Computed values

Y2Te3 (Fddd) by AMSET without the carriers' screening of phonons (r2SCAN's bands fitted to HSE06's, with spin-orbit coupling) => n-type carrier mobility at 900 K computed with AMSET 18 cm²/(V s), maximum n-type power factor at 900 K (AMSET) 16.0 μW/(cm K²), n-type Seebeck coefficient S (10¹⁹ cm⁻³, 900 K, AMSET) -422 μV/K, zT_max (n-type, 900 K, assumed κ_lat) 0.88, electron mobility μe at 900 K along the second-highest-mobility axis (AMSET) 18 cm²/(V s), Fröhlich scattering rate for electrons in the pristine material at 900 K 251.3 per ps